cubic MgBaGe(110) surface [P213], thickness t = 5.1 Å by vdW-DF-C09 => electron affinity 1.23 eV
In4Al3GaS6Se2, sheet by PBEsol+D3 => hole mass (harmonic mean over directions) 3.295 m_e